Computed values

transition-state theory on optB88-vdW//r²SCAN+rVV10 predicts that the reaction HexSH → SH* + C6H13* (HexSH = hexanethiol) on clean TiN(100) (1.16 nm² cell, gas at 10 Pa) (remark: r2SCAN+rVV10 missed its lab check on sticking probabilities; crowded by its periodic images; the product can fall back, so it assumes a further step that takes 1 s; with estimated vibrations) has a lg(r<sub>net</sub> / s⁻¹) per site, competing pathways excluded, T = 150 °C of 1.4, a lg(r<sub>net</sub> / s⁻¹) per site, competing pathways excluded, T = 250 °C of 1.3, a lg(r<sub>net</sub> / s⁻¹) per site, competing pathways excluded, T = 350 °C of -0.3 and a lg(r<sub>net</sub> / s⁻¹) per site, competing pathways excluded, T = 450 °C of -2.3.
transition-state theory on optB88-vdW//r²SCAN+rVV10 predicts that the reaction O-H* + Ru(chd)(CO)3 → O-Ru(CO)3(chd·H)* (Ru(chd)(CO)3 = tricarbonyl(1,3-cyclohexadiene)ruthenium) at a full inhibitor layer of (dimethylamino)trimethylsilane (bound by SiMe3(NMe2) + H* → SiC3H9* + C2H7N; 0.7 per nm²) on SiOCH, modeled as methylated amorphous SiO<sub>2</sub> with 2.8 Si-CH<sub>3</sub> and 1.4 OH per nm² (1.45 nm² cell, gas at 10 Pa) (remark: not checked against measurements; from a constrained structure, not a true saddle; one patch of a glass that a learned potential made; the final products' energy is unknown; the slab may have a lower form; with estimated vibrations) has a lg(r<sub>net</sub> / s⁻¹) per site, competing pathways excluded, T = 150 °C of -40.3, a lg(r<sub>net</sub> / s⁻¹) per site, competing pathways excluded, T = 250 °C of -33.1 and a lg(r<sub>net</sub> / s⁻¹) per site, competing pathways excluded, T = 350 °C of -28.2.
transition-state theory on r²SCAN+rVV10 gives the reaction [C2H5S]* + HfCl4 → Cl* + [C2H5S]HfCl3 at a full inhibitor layer of ethanethiol (bound by EtSH + OH* → C2H5S* + H2O; 3.3 per nm²), less one molecule per cell, on amorphous HfO2 with 6.7 OH per nm² (1.19 nm² cell, gas at 10 Pa) (remark: not checked against measurements; from a constrained structure, not a true saddle; in the adsorbed product the ligand only bridges to the surface; one patch of a glass that a learned potential made; the true top may be higher; with estimated vibrations) a lg(r<sub>net</sub> / s⁻¹) per site, competing pathways excluded, T = 150 °C of -5.6, a lg(r<sub>net</sub> / s⁻¹) per site, competing pathways excluded, T = 250 °C of -0.7 and a lg(r<sub>net</sub> / s⁻¹) per site, competing pathways excluded, T = 350 °C of 2.6.
transition-state theory on r²SCAN+rVV10 predicts that the reaction Ti(NMe2)4 → C8H23N4Ti* + H* (by C-H scission; Ti(NMe2)4 = tetrakis(dimethylamido)titanium) at a full inhibitor layer of acetic acid (bound by AcOH → C2H3O2* + ½ H2; 7.6 per nm²), less one molecule per cell, on bare Ru(0001) slab (1.57 nm² cell, gas at 10 Pa) (remark: not checked against measurements; a product has no bond to the surface, and might desorb; assumes that the H is carried off; with estimated vibrations) has a lg(r<sub>net</sub> / s⁻¹) per site, competing pathways excluded, T = 150 °C of -12.7, a lg(r<sub>net</sub> / s⁻¹) per site, competing pathways excluded, T = 250 °C of -11.6 and a lg(r<sub>net</sub> / s⁻¹) per site, competing pathways excluded, T = 350 °C of -10.8.
transition-state theory on ωB97M-V//r²SCAN+rVV10 predicts that the reaction N-H* + MoO2Cl2 → N-MoO2Cl* + HCl at a full inhibitor layer of acetylacetone (enol) (bound by Hacac + NH2* → C5H7O2* + NH3; 3.4 per nm²), less one molecule per cell, on amorphous Si<sub>3</sub>N<sub>4</sub> with 4.3×10¹⁴ cm⁻² NH<sub>2</sub> and 4.3×10¹⁴ cm⁻² NH (1.16 nm² cell, gas at 10 Pa) (remark: not checked against measurements; its edge-sharing tetrahedra may be unusually reactive; one patch of a glass that a learned potential made; the slab has a lower form; with estimated vibrations) has a lg(r<sub>net</sub> / s⁻¹) per site, competing pathways excluded, T = 250 °C of -2.0, a lg(r<sub>net</sub> / s⁻¹) per site, competing pathways excluded, T = 400 °C of -1.9 and a lg(r<sub>net</sub> / s⁻¹) per site, competing pathways excluded, T = 550 °C of -1.7.
transition-state theory on r²SCAN+rVV10 predicts that the reaction Ta(NtBu)(NMe2)3 → Ta(NtBu)(NMe2)2* + NMe2* (Ta(NtBu)(NMe2)3 = (tert-butylimido)tris(dimethylamido)tantalum) at a full inhibitor layer of butanethiol (bound by BuSH → C4H9* + S* + ½ H2; 2.7 per nm²) on bare W(110) slab (1.48 nm² cell, gas at 10 Pa) (remark: not checked against measurements; the inhibitors move aside, over an unknown barrier; the product can fall back, so it assumes a further step that takes 1 s; with estimated vibrations) has a lg(r<sub>net</sub> / s⁻¹) per site, competing pathways excluded, T = 150 °C of -14.2, a lg(r<sub>net</sub> / s⁻¹) per site, competing pathways excluded, T = 250 °C of -15.1 and a lg(r<sub>net</sub> / s⁻¹) per site, competing pathways excluded, T = 350 °C of -15.7.
transition-state theory on optB88-vdW//r²SCAN+rVV10 predicts that the reaction O-H* + MoCl5 → O-MoCl4* + HCl at a full inhibitor layer of butanoic acid (bound by nPrCOOH + OH* → C4H7O2* + H2O; 4.5 per nm²), less one molecule per cell, on amorphous Al<sub>2</sub>O<sub>3</sub> with 7.2 OH/nm² (1.11 nm² cell, gas at 10 Pa) (remark: not checked against measurements; a surface atom is drawn up, over an unknown barrier; an unconfirmed saddle; one patch of a glass that a learned potential made; the reference layer relaxed to a lower form; the separated products may be too high; the slab has a lower form; with estimated vibrations) has a lg(r<sub>net</sub> / s⁻¹) per site, competing pathways excluded, T = 250 °C of -5.7, a lg(r<sub>net</sub> / s⁻¹) per site, competing pathways excluded, T = 400 °C of -3.0 and a lg(r<sub>net</sub> / s⁻¹) per site, competing pathways excluded, T = 550 °C of -2.4.
transition-state theory on HSE06-D3(BJ)//r²SCAN+rVV10 gives the reaction O-H* + Hf(NO3)4 → O-Hf(NO3)3* + HNO3 on amorphous Ta<sub>2</sub>O<sub>5</sub> with 4.7 OH/nm² (1.27 nm² cell, gas at 10 Pa) (remark: r2SCAN+rVV10 missed its lab check on sticking probabilities; one patch of a glass that a learned potential made; the saddle may be that of another motion; the slab has a lower form) a lg(r<sub>net</sub> / s⁻¹) per site, competing pathways excluded, T = 150 °C of -1.9, a lg(r<sub>net</sub> / s⁻¹) per site, competing pathways excluded, T = 250 °C of 1.1, a lg(r<sub>net</sub> / s⁻¹) per site, competing pathways excluded, T = 350 °C of 3.1 and a lg(r<sub>net</sub> / s⁻¹) per site, competing pathways excluded, T = 450 °C of 3.8.